Computed values

Compound, Space group, Method, Remark, Mean distance from the Mn site to its 12 nearest neighbours [Å]
CoMn2Ni6 intermetallic, C2/m, DFT-PBEsol, -, 2.480
Mn2PtCu8 intermetallic, C2/m, DFT (r2SCAN), not the ground state, 2.621
Ag4Au5Mn intermetallic, P2/m, DFT (r2SCAN), not the ground state, 2.859
Co2MnNi6, C2/m, DFT (r2SCAN), -, 2.510
MnCu2 intermetallic, P21/m, DFT-PBEsol, -, 2.552
MnCo2Pt5Ni2 intermetallic, P2/m, DFT-PBEsol, -, 2.660
Mn2Co2Ni5, C2/m, DFT-PBEsol, -, 2.485
MnPtNi4 intermetallic, C2/m, DFT-PBEsol, -, 2.528
Au4Mn2Li3 intermetallic, C2/m, DFT-PBEsol, -, 2.778